DFT results

* low-density amorphous InGaZnO4 (4.75 g/cm³), O atom (bonded to 2 In and 1 Zn; 3.09 Å from the defect) at an O vacancy holding one H (charge -1; as H on metal; the missing O was bonded to 2 In and 1 Ga; nearest metals Ga at 1.9 Å, In at 2.0 Å, In at 3.1 Å, Zn at 3.1 Å and In at 3.8 Å): HSE06 on r²SCAN geometries (remark: such values missed their lab check; a learned potential made the glass; it may ionize in a larger cell; metals trap two of the electrons, and in HSE06 such forms are almost never as stable as charge +1) ¹⁷O quadrupole coupling C_Q (eQV_zz/h) -4.62 MHz